triclinic SnSi6Ge5 [No. 1] | GFN1-xTB (tight binding) (remark: doubtful: the cell and its end members may not have kept one structure) | mixing energy relative to SiGe and SnSi in the P21 structure: -1.331 meV/atom